First-principles data

Task: estimate the vdW-DF2 result for atomic O adsorbed on bare Cu(111) (coverage 1.14 per nm²).
Answer: shortest interfacial O-Cu bond, adsorbate O to substrate Cu 1.92 Å